DFT results

crystal  symmetry  functional  result  measured
OSc<sub>2</sub>Sn(210)  Pnma  r2SCAN  surface energy 0.76 J/m²  -
Ba<sub>3</sub>Nb<sub>2</sub>O<sub>9</sub>Zn  P-3m1  r²SCANh  static dielectric constant 49.5  Ba3Nb2O9Zn (perovskite): static permittivity = 40 (ceramic, microwave frequency)
CuPSr  P6<sub>3</sub>/mmc  G₀W₀@r²SCAN  lifetime of electrons at 2 eV by G0W0 10.7 fs; inelastic mean free path of electrons at 2 eV by G0W0 5.5 nm; inelastic mean free path of electrons at 5 eV by G0W0 1.9 nm; lifetime of holes at 2 eV by G0W0 10.8 fs; inelastic mean free path of holes at 2 eV by G0W0 3.5 nm  -
As<sub>2</sub>CoO<sub>6</sub>  P-31m  r²SCAN+U  free path beyond which half of the heat is carried at 300 K by the Boltzmann equation in r2SCAN+U 49.7 nm; share of the heat-carrying phonons' scattering that is by four-phonon collisions at 300 K by the Boltzmann equation in r2SCAN+U 4.5 %  -
wurtsalt N<sub>2</sub>ZnZr  -  HSE06, with r²SCAN's spin-orbit correction  computed band gap in the photodiode 3.20 eV  -
langbeinite-type Be<sub>3</sub>F<sub>12</sub>K<sub>2</sub>Mg<sub>2</sub>  -  DD-RSH-CAM  computed band gap 14.48 eV  -
Mn<sub>2</sub>S<sub>4</sub>Si olivine  -  Boltzmann equation in r²SCAN  share of the lattice thermal conductivity that is tunnelling between modes at 300 K by the Boltzmann equation in r2SCAN 12.00 %; mean width of the phonons, as a share of their frequency, in r2SCAN at 300 K 2.8 %  -
CGaNbSc  P6<sub>3</sub>mc  r2SCAN  density 5.91 g/cm³; energy above competing phases 35 meV/atom; cohesive energy 5.91 eV/atom; states at Fermi level 0.27 per eV per atom  -